According to hybrid DFT (HSE06), a Mo substitutional on Ti in pseudobrookite-type aluminum titanate (1 in 6) (remark: doubtful: it includes the strain energy of another functional's geometry) has a ΔE<sub>sub</sub> of 4.62 eV.
At the SevenNet-l3i5 (machine-learned potential) level, a Si substitutional on Al in AgAl<sub>4</sub> in C2/m, no. 12 (1 in 24) (remark: doubtful: it relaxed to a cell whose proportions differ from the given one's by over 8%) shows a ΔE<sub>sub</sub> of 0.37 eV.
At the hybrid DFT (HSE06) level, a Ge substitutional on Sn (next to 2 Bi, 6 Sc and 4 Sn) in Sc<sub>2</sub>Sn<sub>3</sub>Bi in I4<sub>1</sub>/amd, no. 141 (1 in 12) shows a ΔE<sub>sub</sub> of 0.10 eV.
At the DFT (PBEsol) level, Al substituting for Si in PtSi2 in Pnnm (1 in 16) shows a ΔE<sub>sub</sub> of 0.14 eV.
At the r2SCAN+SOC level, an Al substitutional on Au in L12-ordered Au<sub>3</sub>Cu (1 in 24) (remark: doubtful: it includes the strain energy of another functional's geometry) shows a ΔE<sub>sub</sub> of -0.88 eV.
At the rVV10 level, a Zr substitutional on Ti in TiGeSe<sub>6</sub> in P-1, no. 2 (1 in 4) shows a ΔE<sub>sub</sub> of -0.65 eV.
According to r2SCAN+rVV10, a Sc substitutional on In (site 2 of 2) in cadmium indium selenide in Fmm2, no. 42 (1 in 8) has a ΔE<sub>sub</sub> of -2.23 eV.
According to PET-MAD-S 1.6 (machine-learned potential), a P substitutional on Si in Ge<sub>5</sub>Si in R32, no. 155 (1 in 8) has a ΔE<sub>sub</sub> of 0.30 eV.
At the MS-B86bl level, a Pt substitutional on Mo (10-fold site) in MoAl<sub>4</sub> in Cm, no. 8 (1 in 6) (remark: doubtful: it includes the strain energy of another functional's geometry) shows a ΔE<sub>sub</sub> of -1.06 eV.
At the DFT (PBEsol) level, Te substituting for S in ZrPS in C2/m (1 in 10) shows a ΔE<sub>sub</sub> of 1.90 eV.
At the r2SCAN+rVV10 level, a Ge substitutional on Sn (site 2 of 2) in Sn<sub>2</sub>PtS<sub>3</sub>Se<sub>3</sub> in P3m1, no. 156 (1 in 8) (remark: doubtful: it includes the strain energy of another functional's geometry) shows a ΔE<sub>sub</sub> of 0.95 eV.
According to DFT (r2SCAN), a P substitutional on S in a sheet of Ta<sub>2</sub>S (1 in 8) has a ΔE<sub>sub</sub> of 0.37 eV.
At the DFT (r2SCAN) level, Zn substituting for In in Sc3Rh2In3 in P-62m (1 in 9) shows a ΔE<sub>sub</sub> of 0.47 eV.
According to DFT (r2SCAN), a Sc substitutional on Ti in Heusler TiCo<sub>2</sub>Al in Fm-3m, no. 225 (1 in 8) has a ΔE<sub>sub</sub> of 0.69 eV.
According to BEEF-vdW, an O substitutional on N (next to 1 Ti and 5 Zr) in ordered Zr<sub>0.75</sub>Ti<sub>0.25</sub>N in I4/mmm, no. 139 (1 in 16) has a ΔE<sub>sub</sub> of -1.68 eV.
According to DFT (PBEsol), an As substitutional on Sb in Ti<sub>6</sub>CSb in R-3, no. 148 (1 in 4) has a ΔE<sub>sub</sub> of -0.27 eV.
At the DFT (PBEsol) level, a Si substitutional on C in γ-molybdenum monocarbide in P-6m2, no. 187 (1 in 18) shows a ΔE<sub>sub</sub> of 2.60 eV.
At the MACE-MPA-0 (machine-learned potential) level, an O substitutional on N (next to 5 Ti and 1 Zr) in ZrTi<sub>2</sub>Nb<sub>2</sub>N<sub>5</sub> in I4mm, no. 107 (1 in 25) shows a ΔE<sub>sub</sub> of -1.83 eV.
According to DFT (r2SCAN), Ti substituting for Zr in ScZrGa4 in F-43m (1 in 4) has a ΔE<sub>sub</sub> of 0.71 eV.
At the DFT (PBEsol) level, a Mo substitutional on Si in epsilon-iron monosilicide in P2<sub>1</sub>3, no. 198 (1 in 16) (remark: doubtful) shows a ΔE<sub>sub</sub> of 2.02 eV.
According to MACE-MPA-0 (machine-learned potential), a Mn substitutional on Fe in NbFeRh<sub>6</sub> in P4/mmm, no. 123 (1 in 4) has a ΔE<sub>sub</sub> of -0.36 eV.
At the optB88-vdW level, a Ti substitutional on Ta in ordered Ta<sub>0.4</sub>Nb<sub>0.6</sub>Ru in P2/m, no. 10 (1 in 6) (remark: doubtful: it includes the strain energy of another functional's geometry) shows a ΔE<sub>sub</sub> of -0.65 eV.
According to DFT (r2SCAN), Cu substituting for Ni in NbIrNiZn in I-4m2 (1 in 8) has a ΔE<sub>sub</sub> of 0.71 eV.
At the DFT (r2SCAN) level, S substituting for Se in kesterite Cu2ZnSnSe4 in I-4 (1 in 20) shows a ΔE<sub>sub</sub> of -0.20 eV.